Calculated properties

* TiSnSi2O8 [Pmmn]: SevenNet-0 (machine-learned potential) frequency of the highest optical mode at Γ in the computed cell 830.8 cm⁻¹, relative energy E_rel (reference: Immm ordering) 13.64 meV atom⁻¹